Calculated properties

Compound & Functional & Remark & Result \\
\hline
reaction Mo(EtCp)2* + O* → Mo(cyclo[C(CH2CH2)CHCHCHCH])(EtCp)* + OH* on Mo(110) & harmonic transition-state theory on RPBE//rev-vdW-DF2 & - & log10 of the forward rate coefficient in s⁻¹ per surface site at 200 °C, for unit coverages of the reactants -4.2; log10 of the forward rate coefficient in s⁻¹ per surface site at 300 °C, for unit coverages of the reactants -1.3; log10 of the forward rate coefficient in s⁻¹ per surface site at 400 °C, for unit coverages of the reactants 0.7; base-10 logarithm of the per-site reverse rate constant in s⁻¹ at 300 °C and unit coverages 9.4 \\
decomposition of adsorbed CCHCHC(C)CHC to adsorbed CCHCHCCHC and adsorbed atomic carbon on the Rh(111) surface & harmonic transition-state theory on optB88-vdW//rev-vdW-DF2 & the same calculation in rev-vdW-DF2 missed its lab check on barriers; the saddle has no imaginary mode on a rigid slab; the barrier may be too low, as DFT didn't follow the whole path & log10(k$_1$/s⁻¹), forward step, T = 200 °C 0.7; log10(k$_1$/s⁻¹), forward step, T = 300 °C 2.9; log10(k$_1$/s⁻¹), forward step, T = 400 °C 4.4; base-10 logarithm of the per-site reverse rate constant in s⁻¹ at 300 °C and unit coverages 4.9 \\